Computed values

isolated Co adatom on a pseudomorphic Zn monolayer on Cu(100) by r²SCAN+rVV10 (remark: the adatom is metastable, as it's lower once it enters or rearranges the surface; the adatom is partly embedded, or the surface buckles under it; probably depends on the cell's size; the added element's arrangement is assumed) → energy change for site exchange with a surface atom -0.522 eV
single W adatom on the Al(111) surface whose outermost layer is one-quarter Zn by r²SCAN+rVV10 (remark: a lower site may have been missed; the adatom is metastable, as it's lower once it enters or rearranges the surface; the adatom is partly embedded, or the surface buckles under it; functionals disagree on its spin; the added element's arrangement is assumed) → energy change for site exchange with a surface atom -3.722 eV
single Co adatom on the Ru(0001) surface whose outermost layer is one-quarter Pb by PBEsol (remark: a lower site may have been missed; the adatom is metastable, as it's lower once it enters or rearranges the surface; the added element's arrangement is assumed) → energy change for site exchange with a surface atom -2.009 eV
a single Ti adatom on Au(111) under 3% of biaxial compression by r²SCAN+rVV10 (remark: the adatom is metastable, as it's lower once it enters or rearranges the surface) → energy change for site exchange with a surface atom -1.569 eV
single nickel atom on the (110) face of rhodium by PBEsol → energy change for site exchange with a surface atom 0.290 eV
single iridium atom on the (0001) face of magnesium by r²SCAN+rVV10 (remark: the adatom is metastable, as it's lower once it enters or rearranges the surface) → energy change for site exchange with a surface atom -2.605 eV
isolated W adatom on a pseudomorphic Ru monolayer on Pt(111) by PBEsol (remark: the adatom is metastable, as it's lower once it enters or rearranges the surface; the added element's arrangement is assumed) → energy change for site exchange with a surface atom -0.973 eV